Task: estimate the Boltzmann equation in r2SCAN result for RuBeSi (Fdd2) (temperature: 300).
Answer: avg. lattice thermal conductivity (LTC) at 300 K with the r2SCAN meta-GGA 24.3 W m⁻¹ K⁻¹, lowest directional κL at 300 K (r2SCAN, phonon BTE) 20.86 W m⁻¹ K⁻¹, κL anisotropy (max/min) at 300 K from the r²SCAN phonon BTE 1.32, mean phonon Γ/ω at 300 K (r2SCAN BTE) 0.66 % and relative coherence contribution to the lattice thermal conductivity at 300 K (BTE, r2SCAN) 0.92 %

Task: estimate the r2SCAN+U result for Mg2FeGaAl2O8 (Imm2).
Answer: formation energy from the elements -2.8 eV/atom

Q: What does r2SCAN+rVV10 give for WSbOF9 (P4/n)?
A: The density ρ is 5.16 g/cm^3, the decomposition energy ΔEd (compound minus competing phases) is -4 meV atom⁻¹ and the cohesion energy is 4.47 eV/atom.

Q: What does r²SCAN give for Li3SrNiBi5 (C2/m)?
A: The photon-energy span of the hyperbolic band is 0.77 eV, the CIE 1976 a,b chroma is 10, the L* is 84, the CIE a* is -2, the b* (yellowness/blueness) is 10 and the smallest principal value of ħω_p is 1.32 eV.

Q: What does r²SCAN give for Hg2TeF5 (Cm)?
A: The reflectivity difference ΔR between polarisations at λ = 633 nm is 86 points.

Task: estimate the r²SCAN result for Li2Hg (P6_222).
Answer: density ρ 6.84 g/cm^3, decomposition energy ΔEd (compound minus competing phases) 19 meV atom⁻¹, cohesion energy 1.51 eV/atom and N(EF) 0.29 per eV per atom

Task: estimate the r2SCAN+rVV10 result for Zn6As2Se3 (I-4m2).
Answer: density ρ 5.55 g/cm^3, decomposition energy ΔEd (compound minus competing phases) 25 meV atom⁻¹ and cohesion energy 2.73 eV/atom

Task: estimate the r²SCAN result for HfZr5C6 (C2/m).
Answer: formation energy from the elements -1.0 eV/atom

Q: What does r²SCAN give for La4Ir6O19 (I23)?
A: The shear modulus is 63 GPa and the elastic modulus is 164 GPa.

Task: estimate the r²SCAN result for the (11-21) face of TiV2Mo6 (P-31m).
Answer: specific surface energy 3.1 J m-2

As measured, Si2Te3 (P-31c) has a band gap of 2.2 eV and a density of 4.39 g/cm³.
Q: What does HSE06 give for Si2Te3 (silicon telluride) (Cm)?
A: The calculated minimum direct band gap is 2.79 eV, the density ρ is 3.43 g/cm^3 and the decomposition energy ΔEd (compound minus competing phases) is 12 meV atom⁻¹.

Task: estimate the r²SCAN result for NaBiSiS4 (P4/nnc).
Answer: volume 27 Å3/atom